Computed values

compound, case, theory, calculated E_g [eV]
Sn2SSe, "freestanding sheet, uniaxial ε = +1.2% along the shortest lattice translation", HSE06@PBE, 1.22